monoclinic NbTaIrO7 [P2_1/c, #14] by r2SCAN+rVV10 -> formation energy per atom -2.4 eV/atom